PBEsol+DMFT at 600 K with a fixed double counting, paramagnetic predicts that Co₃Si [I4/mcm] has a band gap of the paramagnetic state from DMFT of 0.0 eV, a ratio of the DMFT effective mass to the band mass of 1.69, an electronic specific heat coefficient γ per formula unit from dynamical mean-field theory of 24.0 mJ/(mol K²), a highest DMFT-calculated instantaneous local moment along the quantization axis of 1.48 Bohr magnetons and a largest long-lived local moment of the paramagnet along a single axis from dynamical mean-field theory of 0.43 Bohr magnetons. Measurements on Co3Si (phase not stated) find a band gap of 0 eV (metallic, no gap). DFT (r2SCAN) predicts that Ga-III [I4/mmm] (no spin) has a ΔE_f of 0.14 eV atom⁻¹.